DFT results

According to DFT (r2SCAN), tetragonal NpAsS (space group P4/nmm) has a volume of 21.5 Å3/atom.
At the DFT (r2SCAN) level, hexagonal La3PdGa3Ge2 (space group P-62m) shows a volume of 22.8 Å3/atom.
According to DFT (r2SCAN), ZrTiV4N2 (space group Imma) has a volume of 12.4 Å3/atom.
According to DFT-PBEsol, Co2Pd2Ni5 (space group C2/m) has a volume of 11.4 Å3/atom.
According to DFT-PBEsol, ScGaO3 (space group R-3) has a volume of 10.8 Å3/atom.
At the SevenNet-0 (machine-learned potential) level, monoclinic Mg4SnSeS2Te2 (space group Pm) shows a volume of 23.3 Å3/atom.
At the Stillinger-Weber (force field) level, trigonal ordered ZnSe0.5Te0.5 (space group P3m1) shows a volume of 25.6 Å3/atom.
At the DFT-PBEsol level, orthorhombic Ag2ZnGeSe4 (space group Fmm2) shows a volume of 24.3 Å3/atom.